Sr2AuBiO6 (space group C2/m, no. 12) was studied in LC-ωPBE, where its calculated largest eigenvalue gap in the neighborhood of the Fermi level equals 8.465 eV and its calculated HOMO-LUMO gap equals 8.465 eV.
Within PBEsol, the (100) face of Hf2ZrNbN4 (space group I-4m2, no. 119) (4.5 Å thick film) is found to have a density of states N(E) averaged over approximately E_F ± 0.2 eV of 0.494 states/eV per atom.
A 2D sheet of Hf3Ti2Se8Te2 was studied in HSE06, where its E_vac − E_CBM equals 5.0 eV.
Within r2SCAN, IrPt2AgO6 (space group R3, no. 146) is found to have a formation enthalpy of -0.4 eV per atom.